| Formula | Symmetry | Functional | Elastic Debye temperature [K] |
|---|---|---|---|
| Bi6 S1 Sb4 Se1 | No. 12 | DFT-r2SCAN | 148.4 |